{"compound": "bare Ge(100), with buckled dimers (p(2×2))", "system": "Cl atom (in Cl3Ti; bonded to Ti; Cl-Ti 2.19 Å) of the adsorbed product of the step TiCl4 → TiCl3* + Cl*, coverage 0.78 per nm²", "method": "PBEsol ΔSCF on r2SCAN+rVV10 geometries", "remark": "not checked against measurements; the product may have lower forms; less sure, as electrons probably drifted into a level that the hole pulls down", "Cl 2p3/2 binding energy shift relative to Cl bonded to Ti in gas-phase TiCl₄ [eV]": -2.21}
{"compound": "hydroxyl-covered anatase TiO₂(001) with a terminal OH density of 4.7 × 10¹⁴ cm⁻²", "system": "Cl atom (bonded to Si; one of 2 alike) of intact adsorbed SiCl4, coverage = 0.78/nm2", "method": "r2SCAN ΔSCF on r2SCAN+rVV10 geometries", "remark": "not checked against measurements; the real surface's full reconstruction is left out", "Cl 2p3/2 binding energy shift relative to Cl bonded to Si in gas-phase SiCl₄ [eV]": -1.66, "Cl 2p3/2 binding-energy shift excluding final-state relaxation, relative to Cl bound to Si in gaseous SiCl₄ [eV]": -0.41, "core-hole screening part of the Cl 2p3/2 CLS relative to Cl bonded to Si in an isolated SiCl₄ molecule [eV]": -1.25}
{"compound": "bare monoclinic HfO2(001)", "system": "Cl atom (bonded to 2 Hf of the surface) of reacted AlCl3 (split into AlCl2 (on Hf and O) and Cl (on Hf)), coverage 0.95 per nm²", "method": "PBEsol ΔSCF on r2SCAN+rVV10 geometries", "remark": "not checked against measurements; the surface is metastable, as it has a lower form; other products may be lower", "Cl 2p3/2 binding energy shift relative to Cl bonded to Al in gas-phase AlCl₃ [eV]": -1.60}
{"compound": "OH-terminated α-quartz SiO₂(0001) with 9.7 OH nm⁻² as geminal silanols", "system": "Cl atom (bonded to Ta; Cl-Ta 2.26 Å) of intact adsorbed TaCl5, coverage = 0.70/nm2", "method": "PBEsol ΔSCF on r2SCAN+rVV10 geometries", "remark": "not checked against measurements", "ΔBE Cl 2p3/2 vs. gaseous TaCl₅ reference averaged over 5 Cl atoms bonded to Ta [eV]": -0.74}
{"compound": "adsorbate-free Mo(110)", "system": "Cl atom (bonded to 3 Mo of the surface; one of 3 alike) of reacted SiMeCl3 (split into CH3Si (on Mo) and 3 × Cl (on Mo)), coverage = 0.89/nm2", "method": "PBEsol ΔSCF on r2SCAN+rVV10 geometries", "remark": "not checked against measurements; other products may be lower", "core-level Cl 2p3/2 binding-energy shift (relative to Cl bonded to Si in gaseous SiMeCl3, after adding the adsorbate-free surface's work function) [eV]": -1.99}
{"compound": "hydroxyl-terminated α-Al₂O₃(0001) at a bridging OH coverage of 15.3 nm⁻²", "system": "Cl atom (in Cl4Si2; bonded to Si; accepting an H bond from O; one of 3 alike) of the adsorbed product of the step O-H* + O-Si(SiCl3)Cl2* → (O)2Si(SiCl3)Cl* + HCl (earlier: Si2Cl6 binds at O-H and loses Cl as HCl; SiCl3 = trichlorosilyl), coverage = 0.73/nm2", "method": "PBEsol ΔSCF on r2SCAN+rVV10 geometries", "remark": "not checked against measurements; the product may have lower forms", "Cl 2p3/2 binding energy shift relative to Cl bonded to Si in gas-phase Si₂Cl₆ [eV]": -2.08}
{"compound": "adsorbate-free Ta(110)", "system": "Cl atom (bonded to 3 Ta of the surface) of the adsorbed product of the step AlCl3 → AlCl2* + Cl*, coverage = 0.81/nm2", "method": "PBEsol ΔSCF on r2SCAN+rVV10 geometries", "remark": "not checked against measurements; the product may have lower forms", "Cl 2p3/2 BE shift (after adding the work function of the surface without adsorbates, reference: Cl attached to Al in AlCl₃ vapor) [eV]": -1.80}
{"compound": "a-InGaZnO₄ functionalized with OH at 6.9 groups/nm²", "system": "Cl atom (bonded to Ga of the surface; accepting an H bond from O) of reacted TaCl5 (split into Cl4Ta (on In and O) and Cl (on Ga)), coverage = 0.86/nm2", "method": "r2SCAN ΔSCF on r2SCAN+rVV10 geometries", "remark": "not checked against measurements; one small patch, and a learned potential made the glass; the surface is metastable, as it has a lower form; other products may be lower", "ΔBE Cl 2p3/2 vs. gaseous TaCl₅ reference averaged over 5 Cl atoms bonded to Ta [eV]": -3.08, "initial-state Cl 2p3/2 core-level shift vs. Cl bonded to Ta in gas-phase TaCl₅, averaged over 5 such atoms [eV]": -2.18, "final-state (screening) contribution to the Cl 2p3/2 binding-energy shift relative to Cl bonded to Ta in gaseous TaCl₅, averaged over 5 such atoms [eV]": -0.90}